Calculated properties

Hf$_{2}$Pd$_{3}$Au$_{4}$ (C2/m), uniaxially strained by +2.4% along [010], zero transverse strain / GAM / DOS within ~0.2 eV of E$_{F}$: 0.387 states/eV per atom
FeNi$_{3}$B$_{4}$ (Pmm2) / TM / DOS within ~0.2 eV of E$_{F}$: 0.324 states/eV per atom / spin polarization P close to the Fermi level: -3.11 % / maximum site-projected spin moment: 1.312 μ_B
Sr2FeTaO6 (P4/mmm), +2% biaxial strain in the (001) plane / GGA-PBEsol / DOS within ~0.2 eV of E$_{F}$: 0.292 states/eV per atom / spin polarization P close to the Fermi level: -41.70 % / maximum site-projected spin moment: 3.030 μ_B / E$_{strain}$: 10.28 meV atom⁻¹ / average of the two in-plane principal stresses (tension taken as positive): 6.718 GPa
LaHgPb (P6$_{3}$mc) / r²SCAN / DOS within ~0.2 eV of E$_{F}$: 0.580 states/eV per atom
BaIrPtO$_{6}$ (P312) / LDA / DOS within ~0.2 eV of E$_{F}$: 0.611 states/eV per atom / spin polarization P close to the Fermi level: -5.74 % / maximum site-projected spin moment: 0.754 μ_B
ZrAl3-type Pd$_{3}$In (I4/mmm) / r²SCAN / DOS within ~0.2 eV of E$_{F}$: 0.353 states/eV per atom
L12 TiPd$_{3}$, uniaxially strained by -3.6% along [111], zero transverse strain / rMS-RPBEl / DOS within ~0.2 eV of E$_{F}$: 0.378 states/eV per atom / mean Fermi speed: 2.602 10⁵ m/s / E$_{strain}$: 23.99 meV atom⁻¹ / uniaxial normal stress (compression negative): -14.99 GPa
Hg$_{2}$Sn$_{2}$STe$_{3}$ (Pmmm) / r²SCAN / DOS within ~0.2 eV of E$_{F}$: 0.337 states/eV per atom
Ta$_{8}$Hg (I4/mmm) / r²SCAN-L / DOS within ~0.2 eV of E$_{F}$: 0.815 states/eV per atom
A15 Mo$_{3}$Pt / optPBE-vdW (remark: doubtful) / DOS within ~0.2 eV of E$_{F}$: 0.945 states/eV per atom
CoPt$_{7}$ (Fm$\bar{3}$m) / r²SCAN / DOS within ~0.2 eV of E$_{F}$: 0.999 states/eV per atom / spin polarization P close to the Fermi level: -8.72 % / maximum site-projected spin moment: 2.364 μ_B
YAuPb (P6$_{3}$/mmc), with the lattice vectors of YCuPb / HSE / DOS within ~0.2 eV of E$_{F}$: 0.308 states/eV per atom
Ta$_{3}$Hg (Pm$\bar{3}$n) / LDA (VWN) (remark: doubtful) / DOS within ~0.2 eV of E$_{F}$: 1.563 states/eV per atom
FeSi$_{2}$ (iron disilicide) (Fm$\bar{3}$m) / GGA-PBEsol / DOS within ~0.2 eV of E$_{F}$: 0.860 states/eV per atom / mean Fermi speed: 4.135 10⁵ m/s / G$_{VRH}$: 34.41 GPa / Young's modulus (Voigt–Reuss–Hill average): 97.32 GPa / energy relative to the Cmce phase: 189.7 meV atom⁻¹ / Poisson's ratio ν$_{H}$ in the Hill approximation: 0.414 [measured: FeSi2 (Cmce): Young's modulus = 205 GPa]
TiAg2Pt (P4/mmm) / LDA / DOS within ~0.2 eV of E$_{F}$: 1.261 states/eV per atom / mean Fermi speed: 2.529 10⁵ m/s / spin polarization P close to the Fermi level: 15.79 % / maximum site-projected spin moment: 0.553 μ_B
Rh$_{3}$Zn$_{2}$Sb (P$\bar{3}$m1), under uniaxial strain of -0.8% in the [11$\bar{2}$0] direction / GGA-PBEsol / DOS within ~0.2 eV of E$_{F}$: 0.456 states/eV per atom
TaO2 (I41/amd) / WC / DOS within ~0.2 eV of E$_{F}$: 0.228 states/eV per atom
Pd$_{2}$Co$_{3}$In$_{3}$ (P$\bar{6}$2m) / optPBE-vdW / DOS within ~0.2 eV of E$_{F}$: 1.026 states/eV per atom / spin polarization P close to the Fermi level: -65.59 % / maximum site-projected spin moment: 1.395 μ_B
Hf$_{6}$RhPb$_{2}$ (P$\bar{6}$2m), under uniaxial strain of +2% in the [0001] direction / GGA-PBEsol / DOS within ~0.2 eV of E$_{F}$: 0.863 states/eV per atom / uniaxial normal stress (compression negative): 1.581 GPa
Hf5MoRu4 (P4/mmm) / HISS / DOS within ~0.2 eV of E$_{F}$: 0.370 states/eV per atom
CuTi$_{2}$Sb$_{3}$ (P$\bar{4}$m2), [100]–[001] shear strain: +5.4% / LAK / DOS within ~0.2 eV of E$_{F}$: 0.661 states/eV per atom
Ta7V (Pmmm), +1.6% biaxial strain in the (100) plane / r²SCAN / DOS within ~0.2 eV of E$_{F}$: 1.319 states/eV per atom / E$_{strain}$: 6.657 meV atom⁻¹ / average of the two in-plane principal stresses (tension taken as positive): 3.747 GPa
AuPTe (Cm), uniaxially strained by +2.4% along [010], zero transverse strain / GGA-PBEsol (remark: doubtful: the k-mesh, or the interpolation on it, may be too coarse) / DOS within ~0.2 eV of E$_{F}$: 0.305 states/eV per atom
La$_{2}$CoAg (P2$_{1}$/m) / GGA-PBEsol / DOS within ~0.2 eV of E$_{F}$: 0.751 states/eV per atom